Calculated properties

## interstitially incorporated C close to where the Al$_2$O$_3$ film meets the 4H-SiC(0001) substrate, d = 0.6 Å into a-Al$_2$O$_3$, interface 2 (4H-SiC C face, (000$\bar{1}$)), 1C+1O bonded at charge +2, 1Al+1C+1O bonded at charge -4
TASK results
remark: one site in one model; shallow levels aren't counted; includes a wider rearrangement of the stack
most stable defect charge state at the valence-band edge of 4H-SiC: 0.00 e
thermodynamically stable charge state with the Fermi level at the 4H-SiC CBM: -4 e

## 4-layer GaS stack in AbbA BccB CaaC BccB stacking order, atomic planes listed from the bottom, A/B/C for anions and a/b/c for cations
rev-vdW-DF2 with spin-orbit coupling results
remark: not checked against measurements
mean electrostatic potential at the atomic positions in layer 2 referenced to that in layer 1 (bottom layer counted first): -8.5 mV
mean electrostatic potential at the atomic positions in layer 3 referenced to that in layer 2 (bottom layer counted first): -17.1 mV
mean electrostatic potential at the atomic positions in layer 4 referenced to that in layer 3 (bottom layer counted first): 8.5 mV

## MgO (magnesium monoxide), substitutional C impurity at the O site (C$_\text{O}$), charge +4, C3v symmetry, local vibrational mode: the 2nd highest of 2, 2-fold degenerate
DFT-r2SCAN results
remark: its lab check passed, but had no case like this
harm. freq.: 860 cm^-1
harmonic vibrational wavenumber after ¹²C → ¹³C isotopic substitution of the defect's C: 838 cm^-1

## Cu (copper) (Fm$\bar{3}$m, No. 225), randomly placed Nb atoms on Cu sites, concentration of 5.8 per 100 host sites
r2SCAN on PBEsol geometries results
approximate Cu share of the projected DOS at the Fermi level: 75 %
approximate Nb share of the projected DOS at the Fermi level: 25 %

## fivefold-coordinated site on GaF$_3$(01$\bar{1}$2), reaction GaH2* + F* + SiH4(g) → GaH3* + SiH3F(g) at a top Ga atom (originally bonded to 5 F), 2.01 nm² slab cell
RPBE//r2SCAN+rVV10 results
remark: not checked against measurements; a state may be metastable
reaction energy ΔE for taking up the ligand: -0.14 eV

## GaAs(110) with one OH adsorbed at each top-layer Ga site and one H at each top-layer As site, In atom (in C2H6In; bonded to 2 C, and to 2 O of the surface) of the adsorbed product of the step O-H* + InMe3 → O-InMe2* + CH4, adsorbate coverage of 0.74 per nm²
r2SCAN ΔSCF on r2SCAN+rVV10 geometries results
remark: not checked against measurements; the surface is metastable, as it has a lower form; the product may have lower forms
XPS chemical shift of In 3d5/2 referenced to In bound to 3 C in gaseous In(CH3)3: -1.65 eV
In 3d5/2 initial-state shift vs. In bonded to 3 C in gas-phase InMe3: -0.24 eV
In 3d5/2 final-state shift ΔE$_{fs}$, referenced to In bonded to 3 C in the free TMIn molecule: -1.41 eV

## SiHCl$_3$* → SiHCl$_2$* + Cl* on the Si-terminated Mo$_3$Si(110) surface with 3.7 PF$_3$/nm² preadsorbed, slab cell with a surface area of 1.35 nm²
RPBE//rev-vdW-DF2 results
remark: a lower path, on which other bonds change too, may exist; it binds differently on the clean surface; the clean surface's value is doubtful
ΔΔE_TS (covered − clean, each vs. gas phase): 1.24 eV

## product complex of the gas-phase protolysis Mo((CH3)3CN)2(N(CH3)2)2 + HI → Mo((CH3)3CN)2(N(CH3)2)I + HN(CH3)2, singlet state
ωB97M-V//ωB97X-D3(BJ) results
remark: not checked against measurements
ΔH_298 with respect to the isolated reactants: -133.4 kJ mol⁻¹